| Formula | Space group | Case | Theory | Density of states within about 0.4 eV of the Fermi level [states/eV per atom] |
|---|---|---|---|---|
| HfMo3Se2Te6 | P3m1 | -1.2% uniaxial strain along [0001] | r²SCAN+rVV10 | 0.201 |
| ordered HfZrCSe0.5S0.5 | P3m1 | ordered, space group P3m1, 37% unlike pairs | DFT-LDA | 0.214 |